r2SCAN on r2SCAN+rVV10 geometries run on clean (100)-oriented MgO surface, surface Mg atom (bonded to 5 O, and to F of the adsorbate; 0.1 Å above the adsorbate-free surface's top heavy atom; one of 4 alike) beside the adsorbed product of the step WF6 → WF5* + F*, coverage 0.71 per nm² (remark: the product may have lower forms) finished: ground-state q_Bader(Mg) = 1.69 e, Mg Bader charge (core-hole state, incl. hole charge) = 2.30 e, initial-state Mg 2p3/2 CLS range over like atoms (max − min) = 0.44 eV